Computed values

AgCu₂NiS₄ [I-42m, No. 121] / DFT (r2SCAN) (remark: the magnetic order is undecided) / magnetic moment per atom: 0.0 μB per atom
Cs₂MoSe₄ [I4₁/a, No. 88] / DFT (r2SCAN) / magnetic moment per atom: 0.0 μB per atom